Relaxed structures from a DFT study of a free-standing (112) film of 8 cation layers cut from tetragonal (P42/nmc) Hf0.5Zr0.5O2; indexed on a 3.6 × 3.6 × 5.2 Å cell, Hf and Zr in alternate planes, at -1.5% biaxial strain, bare

They can include metastable forms, forms that only their symmetry keeps from distorting, and reference structures, such as a clean host or a free molecule. Many lattices were held, and may come from another functional. Learned potentials proposed many of the starting structures, and made any amorphous part.

A film (8 Hf, 32 O and 8 Zr atoms), relaxed in r2SCAN+rVV10:
48
Lattice="4.9865 0 0 0 7.1348 0 0 0 28.4" pbc="T T F"
O 1.866 2.095 6.978
O 4.094 5.263 7.403
O 1.695 5.793 7.726
Zr 2.68 0.513 7.802
Hf 2.758 3.804 7.833
O 4.078 2.188 7.946
Zr 0.205 5.625 9.076
O 1.344 3.639 9.294
O 3.939 0.116 9.467
O 1.477 0.714 9.471
Hf 4.953 2.115 9.724
O 3.819 4.072 9.731
O 1.267 5.651 10.922
O 3.65 1.969 11.282
Hf 2.387 0.298 11.378
Zr 2.456 4.041 11.362
O 1.168 2.345 11.557
O 3.59 5.865 11.786
O 1.092 0.207 12.951
Zr 4.906 2.198 13.196
O 3.578 3.773 13.161
O 1.114 4.245 13.31
Hf 4.779 5.813 13.413
O 3.626 0.606 13.549
O 1.13 2.094 14.85
Hf 2.284 4.021 14.989
O 3.605 5.588 15.089
Zr 2.41 0.503 15.201
O 1.082 6.062 15.239
O 3.581 2.491 15.45
O 1.09 3.97 16.613
O 3.654 0.354 16.842
Hf 4.876 2.402 17.023
Zr 4.944 5.794 17.037
O 1.15 0.73 17.116
O 3.753 4.185 17.477
Hf 2.453 0.585 18.674
O 1.319 5.763 18.669
O 3.961 1.986 18.928
O 1.436 2.585 18.932
O 3.83 6.196 19.106
Zr 2.692 4.21 19.323
O 1.576 0.515 20.453
Zr 0.176 2.18 20.597
Hf 0.259 6.028 20.567
O 4.188 4.042 20.671
O 1.603 4.58 20.998
O 4.35 0.601 21.422

A film (8 Hf, 32 O and 8 Zr atoms), relaxed in r2SCAN+rVV10:
48
Lattice="4.9865 0 0 0 7.1348 0 0 0 28.5" pbc="T T F"
O 1.881 2.092 7.02
O 4.127 5.232 7.439
Zr 2.694 0.513 7.848
O 1.724 5.788 7.772
Hf 2.774 3.796 7.875
O 4.092 2.181 7.992
Zr 0.224 5.612 9.114
O 1.358 3.631 9.339
O 3.963 0.106 9.504
O 1.5 0.716 9.518
Hf 4.967 2.106 9.77
O 3.833 4.065 9.778
O 1.282 5.647 10.96
O 3.661 1.958 11.327
Hf 2.393 0.292 11.432
Zr 2.467 4.037 11.404
O 1.178 2.342 11.605
O 3.597 5.859 11.836
O 1.086 0.201 12.992
Zr 4.91 2.194 13.237
O 3.575 3.764 13.213
O 1.11 4.245 13.358
Hf 4.776 5.809 13.47
O 3.621 0.605 13.601
O 1.128 2.091 14.895
Hf 2.279 4.016 15.038
O 3.598 5.585 15.144
Zr 2.41 0.503 15.258
O 1.076 6.065 15.292
O 3.573 2.489 15.513
O 1.084 3.969 16.663
O 3.65 0.351 16.901
Hf 4.87 2.403 17.083
Zr 4.939 5.794 17.091
O 1.147 0.733 17.17
O 3.751 4.186 17.538
Hf 2.446 0.586 18.731
O 1.311 5.763 18.725
O 3.954 1.987 18.986
O 1.429 2.587 18.988
O 3.822 6.197 19.166
Zr 2.685 4.212 19.381
O 1.568 0.515 20.509
Hf 0.25 6.03 20.626
Zr 0.171 2.185 20.655
O 4.178 4.043 20.731
O 1.592 4.577 21.055
O 4.344 0.605 21.48
